DFT results

rVV10 run on ordered Zr0.75Ti0.25Se0.5Te1.5 [P2/m] finished: E_f = -0.90 eV per atom
MACE-MPA-0 (machine-learned potential) run on ZnLaGe3 [I-4m2] (remark: doubtful: it relaxed to a cell whose proportions differ from the given one's by over 8%) finished: E_f = -0.30 eV per atom
MS2 run on PbCs2Cl2At2 [I4/mmm] (remark: doubtful: it includes the strain energy of another functional's geometry) finished: E_f = -1.48 eV per atom
r2SCAN+SOC run on Cs2ThAu2Se4 [C2/m] (remark: doubtful: it includes the strain energy of another functional's geometry) finished: E_f = -1.24 eV per atom